DFT results

* CaO6Sr5 [C2/m], phosphorus replacing oxygen (PO) (site 2 of 2), 1 in 24: HSE06 hybrid DFT lattice parameter along the a axis 6.316 angstrom, lattice constant b 10.90 angstrom, unit cell dimension c 6.309 angstrom, average of the 6 shortest interatomic distances from the doping site 2.795 angstrom, ΔV/V (per-atom volumes) 3.003 %
* (100)-oriented Ag2GaZn8 surface [C2/m], 6.7 Å film: HSE12 work function 4.4 eV
* (100)-oriented BaNiO2 surface [Cmcm], 11.3 Å film: GAM (remark: doubtful: it includes the strain energy of another functional's geometry) surface energy σ 1.1 J m⁻²
* PtSrZn [P4/nmm]: r2SCAN meta-GGA formation energy from the elements -0.8 eV per atom